amorphous La0.6Ti0.25Zr0.1Si0.05O1.7 by r2SCAN+rVV10 (remark: a learned potential made the glass; this method failed its lab check; its conductivities tend to be low) → κ_AF(300 K) 0.764 W m-1 K-1, thermal diffusivity α at room temperature 0.341 mm²/s